Computed values

r²SCAN gives amorphous Mo52Ta26Si22 (remark: a learned potential made the glass; this method failed its lab check) a total thermal conductivity at 100 K of 1.97 W/m·K, a total thermal conductivity at 150 K of 2.81 W/m·K, a total thermal conductivity at 200 K of 3.61 W/m·K, a total thermal conductivity at 250 K of 4.40 W/m·K, a total thermal conductivity at 400 K of 6.81 W/m·K and a total thermal conductivity at 500 K of 8.46 W/m·K.
r2SCAN+rVV10 gives amorphous 61.3TiO2–17.2La2O3–16GeO2–5.5Ta2O5 (mol%) (remark: a learned potential made the glass) a mass per unit volume of 5.175 g/cm3, an E of 88.635 GPa, an average cation CN of 5.947, a mean bond length ⟨d⟩ of 2.135 angstrom and a formation energy of -3.238 eV atom⁻¹.